First-principles data

We ran r2SCAN-D4/SMD//B3LYP-D4 with no outer waters on the aqueous equilibrium [WO2F2(H2O)2] + HF ⇌ [WOF3(OH)(H2O)] + H2O (remark: not checked against measurements, and ωB97M-V/SMD's mean absolute error on binding constants is 8.1 log units) and found that its log10(K_eq) at T = 25 °C is 4.6.

When a rearranged form of α-cristobalite SiO2(101) with NH2, after replacing 0.6 NH2 per nm² by Cl (surface unit cell of 1.63 nm²) is calculated with r2SCAN+rVV10 (remark: the surface is metastable, as it has a lower form), the number of cleaved back bonds in the supercell is 0.0.

We ran r2SCAN+rVV10 on the reaction O-H* + MgCp2 → O-Mg(C5H5)* + CpH (first ligand exchange) on (OH + H)/Si(100)-(2×1) at one pair per dimer with all OH along the same edge of the row (1.18 nm² surface cell) and found that its ZPVE correction to ΔE‡ referenced to the adsorbed reactants is -0.10 eV, its ZPE(TS) − ZPE(separated reactants) is -0.11 eV and its ZPE correction to the reaction energy from separated reactants to separated products is 0.00 eV.

We ran PBEsol + Landauer transport on Co at the Σ9 (221)[1-10] symmetric tilt boundary in face-centred cubic Cu (Cu-site substitution, solute areal density 2.61 nm⁻²) (remark: the same calculation in r2SCAN missed its lab check on pure metals' clean boundaries; the solute hardly binds there; the solute's site lies off the boundary plane; the functionals differ widely on the added resistance; what a magnetic solute adds depends strongly on the functional; may not be converged) and found that its spin-up specific resistance is 0.579 fΩ m² and its spin-down resistance-area product is 1.54 fΩ m².